Simulation summary

Ti5AlSb2 [I4/mcm], (101) surface, ending in Ti over Sb by r2SCAN => surface energy 1.7 J/m2
Ba$_{3}$MgSb$_{2}$O$_{9}$(10$\bar{1}$2) [P6$_{3}$/mmc], top layer 2 O, then half a plane of Ba$_{4}$O$_{2}$, O, Sb and BaO by r2SCAN => surface energy 1.1 J/m2
Cu$_{6}$SnWSe$_{8}$ [F$\bar{4}$3m], substitutional F impurity at the Se site, site 16e, (x, y, z) = (0.38, 0.38, 0.38), μ limit with the lowest defect E$_{form}$ by r2SCAN with HSE06 band edges => formation energy with the Fermi level at midgap 1.04 eV
K$_{5}$Na$_{3}$Mo$_{4}$O$_{16}$ [P1], substitutional Nd impurity at the Na site, 1a site (0.72, 0.38, 0.59), most favorable growth conditions for the defect by r2SCAN with HSE06 band edges (remark: further charges may be stable) => formation energy with the Fermi level at midgap -0.97 eV
YCuZnAs2(10-12) slab [P3m1], As termination above Zn, from the bulk band edges by HSE06 => E$_{vac}$ − E$_{VBM}$ 4.3 eV
antifluorite dimagnesium germanide [Fm$\bar{3}$m], vacant Mg site by r2SCAN with HSE06 band edges => (0/1−) defect level above the top of the valence band 0.02 eV, (0/1−) defect level below the bottom of the conduction band 0.49 eV, (1−/2−) defect level above the top of the valence band 0.09 eV, (1−/2−) defect level below the bottom of the conduction band 0.43 eV
MgPt$_{5}$As(101) [P4/mmm], top layer Pt, then Pt and Pt by r2SCAN => work function φ 4.9 eV
Ba$_{4}$WN$_{4}$Cl$_{2}$(100) [P2$_{1}$/m], top layer Ba, then N, from the bulk band edges by r2SCAN+rVV10 => CBM depth below vacuum 0.5 eV
Sr$_{2}$ZnP$_{2}$ [Cmc2$_{1}$], substitutional La impurity at the Sr site, 4a site (0, 0.03, 0), most favorable growth conditions for the defect by r2SCAN+rVV10 with HSE06 band edges => formation energy with the Fermi level at midgap 0.22 eV
La$_{2}$CuSbS$_{5}$(100) [Ima2], top layer half a plane of S, then LaSbS, from the bulk band edges by r2SCAN => E$_{vac}$ − E$_{VBM}$ 5.7 eV
strontium gallium tantalate [I4/m], substitutional N impurity at the O site, 4e Wyckoff site, (x, y, z) = (0, 0, 0.25) by HSE06 => (3+/2+) defect level above the top of the valence band 0.53 eV, (3+/2+) defect level below the bottom of the conduction band 5.14 eV, (2+/0) defect level above the top of the valence band 1.57 eV, (2+/0) defect level below the bottom of the conduction band 4.09 eV, (0/1−) defect level above the top of the valence band 1.74 eV, (0/1−) defect level below the bottom of the conduction band 3.92 eV
Zr2Al3 [Fdd2], (010) surface, ending in half a plane of Al over Zr by r2SCAN => azimuthally averaged tensile surface stress 1.7 N/m
IGZO [R3m], substitutional Ce impurity at the Zn site by HSE06 (remark: further charges may be stable) => emission linewidth at room temperature for hole capture by the +1 charge state 0.69 eV
β-dizinc pyrophosphate(010), top layer Zn, then 2 O by r2SCAN => change in distance of the outermost Zn atoms from the slab midplane on relaxation -0.31 Å
AgCuAl$_{2}$Te$_{4}$ [I$\bar{4}$2m], substitutional Co impurity at the Cu site by HSE06 => (1+/0) defect level above the top of the valence band 0.56 eV, (1+/0) defect level below the bottom of the conduction band 0.93 eV
half-Heusler TmPtSb by r2SCAN with HSE06 band edges => p-type limit of E$_{F}$ − E$_{V}$ -1.54 eV, n-type pinning energy below the conduction band minimum -0.64 eV
potassium lanthanum sulfide [R$\bar{3}$m], substitutional Zr impurity at the La site by r2SCAN+rVV10 with HSE06 band edges (remark: further charges may be stable) => emission linewidth at room temperature for hole capture by the 0 charge state 0.37 eV
In3GaO6 [R-3], Sn on In's site, in the growth that favours it most by r2SCAN with HSE06 band edges => formation energy with the Fermi level at midgap -1.46 eV
Al4C2SeS [I-4], Se vacancy by r2SCAN with HSE06 band edges (remark: further charges may be stable) => zero-phonon line (ZPL) for hole capture at q = +1 1.31 eV, relaxation energy for hole capture in charge state +1 0.60 eV, ⟨ħω⟩ (h⁺ capture, initial q = +1) 42 meV, Huang–Rhys factor S (lower bound, hole capture, q = +1) 14.3, classical energy barrier for hole capture by multiphonon emission at charge +1 0.21 eV, peak photon energy emitted if hole capture by the +1 charge state is radiative 0.71 eV
Ga$_{2}$SiSe [I$\bar{4}$2d], substitutional Ni impurity at the Ga site by r2SCAN with HSE06 band edges (remark: further charges may be stable) => (0/1−) defect level above the top of the valence band 0.78 eV, (0/1−) defect level below the bottom of the conduction band 0.97 eV, (1−/2−) defect level above the top of the valence band 1.32 eV, (1−/2−) defect level below the bottom of the conduction band 0.43 eV
laurionite-type lead hydroxide iodide, substitutional S impurity at the O site, equilibrated with the crystal's decomposition phases by r2SCAN with HSE06 band edges => formation energy E$_{f}$ of the defect with charge +3 for a Fermi level at the top of the valence band 0.39 eV, formation energy E$_{f}$ of the defect with charge +2 for a Fermi level at the top of the valence band 0.26 eV, formation energy E$_{f}$ of the defect with charge +1 for a Fermi level at the top of the valence band 0.84 eV, formation energy E$_{f}$ of the defect with charge 0 for a Fermi level at the top of the valence band 1.44 eV, formation energy E$_{f}$ of the defect with charge -1 for a Fermi level at the top of the valence band 5.09 eV, formation energy E$_{f}$ of the defect with charge -2 for a Fermi level at the top of the valence band 7.70 eV
YbPd$_{2}$Si$_{2}$(001) [I4/mmm], top layer half a plane of Yb, then Si by r2SCAN => surface energy 1.6 J/m2
BaGeTeO$_{6}$ [P$\bar{6}$c2], small electron polaron by r2SCAN => stabilisation energy of the self-trapped state 0.46 eV, E$_{c}$ − E$_{t}$ 1.95 eV, distortion energy E$_{dist}$ 1.49 eV, hopping barrier 0.41 eV
Bi$_{2}$O$_{2}$(SeO$_{4}$) [Ccce], substitutional Cl impurity at the O site, 8h site at (0.25, 0, 0.01) by r2SCAN with HSE06 band edges => (1+/1−) defect level above the top of the valence band 2.34 eV, (1+/1−) defect level below the bottom of the conduction band 1.19 eV